We ran rev-vdW-DF2 on Se-site P in GeSe2 [P-3m1] (x_P = 25%) (remark: doubtful) and found that its ⟨d_NN⟩ (dopant site, 3-fold coordination) is 2.457 Å and its atomic volume change ΔΩ/Ω_0 is -2.895 %.